Computed values

Formula	System	Theory	Remark	Result
amorphous HfO2 with 6.7 OH per nm²	reaction [C6H6N]* + InMe3 → Me* + [C6H6N]InMe2 (InMe3 = trimethylindium) at a full inhibitor layer of aniline (bound by aniline + OH* → C6H6N* + H2O; 4.2 per nm²), less one molecule per cell,, 1.19 nm² cell	HSE06-D3(BJ)//r2SCAN+rVV10	not checked against measurements; one patch of a glass that a learned potential made	reaction energy from the separated reactants to the separated products 1.15 eV
a-SiO2 with a surface OH coverage of 4.1 per nm²	reaction O-H* + MoO2Cl2 → O-MoO2Cl* + HCl at a full inhibitor layer of phenylphosphonic acid (bound by PhPO3H2 + OH* → PC6H6O3* + H2O; 3.4 per nm²), supercell area of 1.45 nm²	HSE06-D3(BJ)//r2SCAN+rVV10	not checked against measurements; a surface atom is drawn up, over an unknown barrier; one patch of a glass that a learned potential made; the slab has a lower form	final-state energy with products adsorbed, relative to reactants at infinite separation 0.52 eV; reaction energy from the separated reactants to the separated products 0.44 eV
clean Ru(10-10)	reaction HfCl4 → HfCl3* + Cl* at a full inhibitor layer of (dimethylamino)trimethylsilane (bound by SiMe3(NMe2) → SiC5H14N* + ½ H2; 2.2 per nm²), supercell area of 0.92 nm²	optB88-vdW//r2SCAN+rVV10	not checked against measurements; its electronic state is in doubt; r2SCAN+rVV10's magnetism here may be an artefact	final-state energy with products adsorbed, relative to reactants at infinite separation -1.87 eV
bare Si0.5Ge0.5(100), with buckled dimers (p(2×2))	reaction Si3H8 → Si2H5* + SiH3*, 1.22 nm² cell	rev-vdW-DF2//r2SCAN+rVV10	not checked against measurements; one random arrangement of the alloy	final-state energy with products adsorbed, relative to reactants at infinite separation -2.14 eV
Al2O3 (amorphous, 7.2 surface F per nm²)	reaction Hf(NEtMe)4 → Hf(NEtMe)3* + NEtMe* (Hf(NEtMe)4 = tetrakis(ethylmethylamido)hafnium), supercell area of 2.22 nm²	optB88-vdW//r2SCAN+rVV10	not checked against measurements; one patch of a glass that a learned potential made; the slab has a lower form	annealed-surface reaction energy, separated reactants to adsorbed products -4.06 eV
wurtzite CoO(0001) with 5.7 bridging OH per nm² (a model of native cobalt oxide)	reaction HfCl4 → HfCl3* + Cl* at a full inhibitor layer of (dimethylamino)trimethylsilane (bound by SiMe3(NMe2) + H* → SiC3H9* + C2H7N; 2.8 per nm²), supercell area of 1.40 nm²	rev-vdW-DF2//r2SCAN+rVV10	not checked against measurements; a product has no bond to the surface, and might desorb; a surface atom is drawn up, over an unknown barrier; this method nearly closes the oxide's gap	final-state energy with products adsorbed, relative to reactants at infinite separation -0.23 eV
clean (100) surface of TiN	reaction Hf(OtBu)4 → C16H35HfO4* + H* (by C-H scission, with the H going to the surface's N; Hf(OtBu)4 = tetrakis(tert-butoxo)hafnium), supercell area of 1.78 nm²	rev-vdW-DF2//r2SCAN+rVV10	not checked against measurements; the product is barely a minimum	final-state energy with products adsorbed, relative to reactants at infinite separation -1.60 eV
clean Cu(111)	reaction Mn(iPr-amd)2 → Mn(iPr-amd)* + iPr-amd* (Mn(iPr-amd)2 = bis(N,N'-diisopropylacetamidinato)manganese), supercell area of 1.48 nm²	rev-vdW-DF2//r2SCAN+rVV10	not checked against measurements	final-state energy with products adsorbed, relative to reactants at infinite separation -1.96 eV